Simulation summary

monoclinic In4Se3S2 (C2/m), Se-site Sb (5-fold site), 16.7% Sb doping
functional: DFT (LDA)
mean density of states in a window of roughly ±0.4 eV centred on EF: 0.236 states/eV per atom

orthorhombic Ti4In (Immm), (0 1 0) face, film 5.8 angstroms in thickness
functional: DFT (LDA)
mean density of states in a window of roughly ±0.2 eV centred on EF: 1.782 states/eV per atom

tetragonal CsRb3Sr4Sb4 (I4mm)
functional: DFT-PBEsol
conduction-band effective mass: 0.22 m0

NiMn2O4 (Imma), neutral O vacancy (next to 3 Mn and 1 Ni), 28-atom cell, from the pure elements
functional: BLYP
remark: doubtful: it includes the strain energy of another functional's geometry
formation energy E_f: 3.78 eV

tetragonal WPt4Cu3 (I4/mmm), (1 0 0) face, film 7.8 angstroms in thickness
functional: DFT (r2SCAN)
work function Φ: 5.14 eV

monoclinic Ca2PtAs2 (C2/m)
functional: DFT-PBEsol
volume: 21.9 Å³ per atom

tetragonal Ca5Au4In (P4/mmm), Au-site Zn (site 2 of 2), 1 of 16 replaced
functional: DFT-PBEsol
remark: doubtful
mean density of states in a window of roughly ±0.4 eV centred on EF: 0.555 states/eV per atom

orthorhombic Mn3Ga2Al (Cmmm), (1 0 0) face, film 7.6 angstroms in thickness
functional: PET-OMat-S (machine-learned potential)
surface energy σ: 1.49 J/m2

hexagonal Cd3SSeTe (P63mc)
functional: PET-OMAD-S (machine-learned potential)
volume: 28.9 Å³ per atom

monoclinic Sr6Te2SeI6 (C2/m)
functional: r2SCAN+D3(BJ)
volume: 41.0 Å³ per atom

ErPt2 (Fd-3m), Ta substituting for Er, 1 in 8
functional: PET-OMat-S (machine-learned potential)
remark: not the ground state
substitution energy E_sub: 3.02 eV

Au6GeBi2 (P-3m1)
functional: PET-OMat-S (machine-learned potential)
remark: doubtful: it relaxed to a cell whose proportions differ from the given one's by over 8%
frequency of the lowest Γ-point optical mode (negative values denote imaginary frequencies): 15.50 cm⁻¹

orthorhombic Ba3Sr3Mg3Zn2HgN3 (Pmmm)
functional: DFT-PBEsol
volume: 25.1 Å³ per atom

Mg4NbPd5 (P4/mmm), (101) surface, 8.7 Å film
functional: r2SCAN+rVV10
mean density of states in a window of roughly ±0.2 eV centred on EF: 0.485 states/eV per atom

MgLa2CoC (P4/mmm), Al substituting for Co, 1 in 6
functional: DFT (r2SCAN)
lattice parameter along the a axis: 5.467 Å
cell parameter along the c axis: 3.718 Å
average distance from the impurity site to the 2 nearest atoms: 2.024 Å
atomic volume change ΔΩ/Ω0: 1.343 %

tetragonal ScGeSe (P4/nmm), (1 0 0) face, film 5.5 angstroms in thickness
functional: r2SCAN+rVV10
work function Φ: 4.21 eV